| compound | space group | case | theory | remark | result |
|---|---|---|---|---|---|
| atomic O adsorbed on hydroxylated wurtzite ZnO(0001), with 5.6 bridging OH per nm² | - | 0.92 adsorbates per nm² | HSE06-D3//r2SCAN+rVV10 | not checked against measurements; the slab has an unscreened polarization field; a bond of the surface opens | adsorption energy, defined as E(adsorbate/surface) − E(surface) − E(free adsorbate) -2.27 eV; binding energy relative to ½ O2 (negative = more stable than ½ O2) 0.44 eV |
| (10-10)-oriented pentatitanium trisilicide surface | #193 | outer planes as cut: Ti2/Ti2/Ti2Si2/Ti2 at depths of 0.0/0.5/2.2/3.8 Å | RPBE//rev-vdW-DF2 | not checked against measurements | surface energy (at mid-range chemical potentials) 2.8 J/m² |